Simulation summary

Task: estimate the HSE06 result for the Sr 3d5/2 XPS peak of CrB-type SrGe.
Answer: binding energy relative to the Fermi level 132.41 eV

Task: estimate the r2SCAN result for the Zr 3d XPS peak of Zr5Te4 (I4/m) (reference: zirconium, in space group 194).
Answer: binding energy relative to the Fermi level 178.91 eV, XPS binding energy shift 0.11 eV, initial-state contribution to the core-level shift 0.20 eV and relaxation contribution to the binding energy shift -0.09 eV

Q: What does r2SCAN give for the Si 2p core level of Y2Mo3Si4 (P21/c) (reference: silicon, in space group 227)?
A: The binding energy relative to the Fermi level is 98.66 eV, the XPS binding energy shift is -0.13 eV, the initial-state contribution to the core-level shift is 0.13 eV and the relaxation contribution to the binding energy shift is -0.26 eV.

Task: estimate the r2SCAN result for the Sc 2p XPS peak of ScHf3N (Pmn2_1) (reference: scandium, in space group 194).
Answer: binding energy relative to the Fermi level 398.09 eV, XPS binding energy shift -0.21 eV, initial-state contribution to the core-level shift -0.54 eV and relaxation contribution to the binding energy shift 0.33 eV

Q: What does r2SCAN give for the Y 3d XPS peak of YB12 (Fm-3m) (reference: yttrium, in space group 194)?
A: The binding energy relative to the Fermi level is 155.65 eV, the XPS binding energy shift is -0.15 eV, the initial-state contribution to the core-level shift is -0.91 eV and the relaxation contribution to the binding energy shift is 0.77 eV.

Q: What does HSE06 give for the Ru 3d5/2 core level of B2 RuAl (Pm-3m)?
A: The binding energy relative to the Fermi level is 276.87 eV.

Q: What does r2SCAN give for the Ag 3d XPS peak of Pd8Cu2Ag (C2/m) (reference: silver, in space group 225)?
A: The binding energy relative to the Fermi level is 367.45 eV, the XPS binding energy shift is -0.85 eV, the initial-state contribution to the core-level shift is -0.76 eV and the relaxation contribution to the binding energy shift is -0.09 eV.

Task: estimate the r2SCAN result for the Mg 2p XPS peak of Mg2Ni (I4/mcm) (reference: magnesium, in space group 194).
Answer: binding energy relative to the Fermi level 48.78 eV, XPS binding energy shift -0.72 eV, initial-state contribution to the core-level shift -0.93 eV and relaxation contribution to the binding energy shift 0.21 eV